Task: estimate the GGA-PBE result for tetragonal Zr2HF (space group P-4m2) (at 6 GPa).
Answer: lattice constant a 3.189 Å, density 6.080 g/cm³, mean distance to the nearest neighbour 2.038 Å and mean distance from the Zr site to its 2 nearest neighbours 1.975 Å

Task: estimate the LAK result for monoclinic WP2 (space group C2/m).
Answer: density of states within about 0.2 eV of the Fermi level 0.235 states/eV per atom

Q: What does GGA-PBEsol give for hexagonal GdAgPb (space group P63/mmc) (remark: doubtful)?
A: The density of states within about 0.2 eV of the Fermi level is 0.738 states/eV per atom and the spin polarisation near the Fermi level is -41.14 %.

Task: estimate the RPBE result for hexagonal NaLiHg (space group P-6m2) (on the lattice of NaAuHg).
Answer: bulk modulus 22 GPa

Task: estimate the optB88-vdW result for 1T-NbTe2 (space group P-3m1).
Answer: density of states within about 0.2 eV of the Fermi level 0.703 states/eV per atom and mean Fermi velocity 4.112 10⁵ m/s

Q: What does r²SCAN+rVV10 give for NaPAsI (space group P4mm)?
A: The mean electron mass is 0.29 m_e.

Q: What does MACE-MPA-0 (machine-learned potential) give for cubic ordered Hf0.75Zr0.25N (space group Pm-3m)?
A: The volume is 11.8 Å³/atom.

Task: estimate the revPBE result for MnPdNi6 (space group P4/mmm).
Answer: net moment 0.93 μB/atom

Task: estimate the r²SCAN result for monoclinic In5GaAl2N8 (space group Cm).
Answer: shortest distance from In to its first shell of neighbours 2.097 Å and longest distance from In to its first shell of neighbours 2.224 Å

Q: What does GFN1-xTB (tight binding) give for Ga3AlO6 (space group Cm) (+1.5% uniaxial strain along [001])?
A: The energy relative to the unstrained cell is 0.927 meV/atom and the uniaxial stress, positive in tension is 1.703 GPa.

Task: estimate the TASK result for cubic CsGeBr3 (space group Pm-3m) (on the lattice of CsSnBr3).
Answer: hole mass (harmonic mean over directions) 0.161 m_e

Task: estimate the GLLB-SC result for monoclinic BaCaMg4P4 (space group P2/m) (+3% biaxial strain in the (100) plane).
Answer: theoretical smallest direct gap 2.575 eV

Q: What does MACE-MPA-0 (machine-learned potential) give for monoclinic Zn6MoWN8 (space group Pm) (+0.5% biaxial strain in the (010) plane)?
A: The volume is 12.6 Å³/atom.

Task: estimate the DFT-LDA result for tetragonal PbZnTe2 (space group P-4m2) (remark: doubtful: the cell is unstable against strain in DFT).
Answer: elastic constant C11 50.86 GPa, elastic constant C12 23.82 GPa, elastic constant C13 37.64 GPa, elastic constant C33 67.64 GPa and elastic constant C44 -26.06 GPa

Q: What does r²SCAN give for K2PtCl6-type Rb2TiCl6?
A: The bulk modulus is 16 GPa.

Q: What does TPSS give for orthorhombic ordered SnS0.8Se0.2 (space group Immm)?
A: The volume is 25.1 Å³/atom.